DFT results

Task: estimate the HSE06 on r²SCAN+rVV10 geometries result for tetragonal (P42/nmc) ZrO2 with uncompensated vacancies on 1.56% of the O sites (clamped to the polar phase's (111) plane at -2% biaxial strain, in its own lowest orientation, Zr32O63 cell) (remark: not checked against measurements).
Answer: calculated bandgap energy (counting any defect levels) 2.20 eV

Q: What does r²SCAN on HSE06 geometries give for the (Ti_Si + Mg_Si) complex in 4H-SiC (4H polytype, charge 0, spin 1, on the quasi-cubic site of Si and the quasi-cubic site of Si, about C1 symmetry, nucleus: Mg with 4 C at 2.04 to 2.14 Å, part of the defect, 2.14 Å from the atom with the most spin) (remark: the ground state is unsure; the isotropic part lacks core polarization)?
A: The isotropic part of the ²⁵Mg hyperfine tensor is 4.72 MHz and the axial component b of the ²⁵Mg hyperfine tensor (A∥ = A_iso + 2b) is 1.61 MHz.

Q: What does r²SCAN molecular dynamics give for one impact of a neutral 80 eV Ar atom on graphite(0001) (incident along the normal, aimed at a point 0.1 Å from the middle of the widest gap between the top atoms, on a line that passes 1.32 Å from C at the top and 1.36 Å from C at the top, slab at 0 K, depths below the host's highest atom, negative above it) (remark: one trajectory, not a mean)?
A: The distance from the projectile to the nearest atom at 20.2 fs is 1.61 angstrom, the distance from the projectile to the nearest atom at 26.8 fs is 1.69 angstrom, the distance from the projectile to the nearest atom at 149 fs is 1.69 angstrom, the distance from the projectile to the nearest atom at 324 fs is 2.91 angstrom, the distance from the projectile to the nearest atom at 506.3 fs is 2.91 angstrom and the distance from the projectile to the nearest atom at 699.1 fs is 3.11 angstrom.

Task: estimate the r2SCAN result for a Ge dangling bond (backed by two Si and one Ge) near the interface of SiO2 on relaxed Si0.5Ge0.5(001) (0.5 Å into the Si0.5Ge0.5 from interface 2, total charge 0, reaction: Ge-H + NH3 → Ge-NH2 + H2) (remark: one path at one site in one model; an end point may not be fully relaxed; the path dips below its start; not checked against measurements).
Answer: forward energy barrier 1.44 eV and energy of the final state relative to the initial state 1.19 eV